Within DFT-PBE, cubic ReO3 (space group Pm-3m) is found to have an average DOS within approximately ±0.4 eV of the Fermi level of 0.228 states/eV per atom.